GaPtRh₆ in C2/m, no. 12 / r²SCAN / bulk modulus: 261 GPa
OsNaBr₆ in C2/c, no. 15 / r2SCAN+rVV10 / formation energy: -0.6 eV per atom
RuYLa in P2₁/c, no. 14 / r²SCAN / field gradient Vzz (Ru): -3.74 ×10²¹ V/m² / field gradient's asymmetry (Ru): 0.67 / quadrupole coupling size (Ru): 41.6 MHz / highest NQR line (Ru): 11.6 MHz
SrNaKCl₄ in Imma, no. 74 / r2SCAN+rVV10 / energy above hull: 69 meV/atom / cohesive energy: 3.78 eV/atom / density: 2.36 g/cm³
NiKCsI₄ in P2₁/m, no. 11 / r2SCAN+U+rVV10 / formation energy: -1.1 eV per atom
AuRuLa₂C in P4/mmm, no. 123 / r²SCAN / interband ε2 (0.5 eV): 7.9 / interband ε2 (0.75 eV): 12 / interband ε2 (1 eV): 20 / interband ε2 (1.25 eV): 28 / interband ε2 (1.5 eV): 28 / interband ε2 (2 eV): 17
CuInNpSe3 in Cmcm / r2SCAN+rVV10 / electron density of states mass: 4.8 m_e / effective density of conduction states at 300 K: 2.6e+20 per cm³ / distance to the next conduction band of its spin: 0.00 eV / hole mass: 0.76 m_e / hole density of states mass: 0.79 m_e / effective density of valence states at 300 K: 1.8e+19 per cm³
Ti₄Pb₂O₉F₂ in C2/m, no. 12 / r²SCAN / electrons per atom (filled shells, Pb 6s): 1.9 / band centre from the valence band top (filled shells, Pb 6s): -5.19 eV / electrons per atom (filled shells, Pb 6p): 0.8 / band centre from the valence band top (filled shells, Pb 6p): -3.51 eV / electrons per atom (filled shells, Ti 3d): 1.9 / band centre from the valence band top (filled shells, Ti 3d): -3.30 eV
AlCa₈ in I4/mmm, no. 139 / r²SCAN / volume: 38 Å³ per atom
Pt₂Y₃La in Pmc2₁, no. 26 / r²SCAN (remark: metallic, and in good metals electrons carry most of the heat) / bulk over shear modulus: 3.37 / longitudinal sound speed: 3.35 km/s / transverse sound speed: 1.54 km/s / mean sound speed: 1.74 km/s / Debye temperature: 175 K / minimum lattice thermal conductivity: 0.41 W/(m K)
CdNi in Fd-3m, no. 227 / r2SCAN + SOC / spin magnetisation: 0.20 T
HfTi3CN3 in Pm-3m / r²SCAN / bulk modulus: 283 GPa
Zn₂PdNb in P4/mmm, no. 123 / r²SCAN / field gradient Vzz (Nb): 7.24 ×10²¹ V/m² / field gradient's asymmetry (Nb): 0.00 / quadrupole coupling size (Nb): 56.0 MHz / highest NQR line (Nb): 9.34 MHz / field gradient Vzz (Pd): 1.93 ×10²¹ V/m² / field gradient's asymmetry (Pd): 0.00
ZrSrTeO₆ in P312, no. 149 / r²SCAN / energy above hull: 25 meV/atom / cohesive energy: 5.51 eV/atom / density: 4.99 g/cm³ / formation energy with spin-orbit coupling: -2.523 eV/atom
AmRb₂P₄O₁₂ in I-4, no. 82 / r²SCAN / electron density of states mass: 0.32 m_e / effective density of conduction states at 300 K: 4.5e+18 per cm³ / distance to the next conduction band of its spin: 1.36 eV / distance to the conduction bottom of the other spin: 0.11 eV / hole density of states mass: 19 m_e / effective density of valence states at 300 K: 2e+21 per cm³
ordered SnSe₀.₅S₀.₅ in R-3m, no. 166 / r2SCAN+rVV10 / interband ε2 (0.5 eV): 20 / interband ε2 (0.75 eV): 16 / interband ε2 (1 eV): 17 / interband ε2 (1.25 eV): 21 / interband ε2 (1.5 eV): 24 / interband ε2 (2 eV): 35